## Zn7Se2Te5 (space group C2/m)
GGA-PBEsol results
crystallographic density Dx: 6.297 g/cm³
mean NN distance: 2.549 angstrom
a: 14.34 angstrom
b-axis lattice constant: 3.887 angstrom
c-axis lattice parameter: 11.90 angstrom
conventional unit cell angle β: 94.85 degrees

## LuPdSi (space group P63/mmc, hexagonal)
r2SCAN meta-GGA results
crystallographic density Dx: 9.406 g/cm³
mean NN distance: 2.643 angstrom
a: 4.259 angstrom
c-axis lattice parameter: 6.956 angstrom
⟨dNN⟩ (Lu site, 12-fold coordination): 3.012 angstrom